We ran vdW-DF2 on adsorbed SiH2Cl2 on bare Nb(110) (coverage 0.81 per nm², reacted: split into SiH (on Nb), H (on Nb) and 2 × Cl (on Nb), 1 Si-H and 2 Si-Cl bonds opened) (remark: the same calculation in r2SCAN+rVV10 missed its lab check; other products may be lower) and found that its ΔE_ads, reactive, from the gas phase (exothermic < 0) is -4.49 eV. When Mn migration by the vacancy mechanism in Ta2AlC (P63/mmc) (on Al's site, paired with a vacancy of Al) is calculated with PBEsol on r2SCAN geometries (remark: the same calculation in r2SCAN missed its lab check), the Q at fixed vacancy concentration is 0.96 eV. We ran PBEsol on r2SCAN geometries on P on Ta's site in amorphous Ru50Ta50 (mean over sites) (remark: not checked against measurements; a learned potential made the glass; only 2 sites gave a value; sites were chosen for an easy hop of the host's atom) and found that its energy barrier for hopping into an adjacent Ta vacancy is 0.40 eV. When the reaction Mg-O + NH3 → Mg-NH2 + H-O of one molecule with one Mg-O bond in a-CaMgSi2O6 (at one 1.96 Å bond picked as typical, with the attacked Mg bonded to 4 O, and the leaving O to 1 Si, 1 Mg and 1 Ca at angles of 104° and 127° to the bond, at the transition state) is calculated with r2SCAN+rVV10 (remark: a learned potential made the glass; other bonds change too; the attacked bond doesn't fully break), the Bader charge on Mg at the site of attack is 1.69 e, the partial charge (Bader) on the leaving O is -1.48 e, the QTAIM charge of the molecule's N atom is -1.56 e and the Bader charge of the transferred hydrogen is 0.62 e.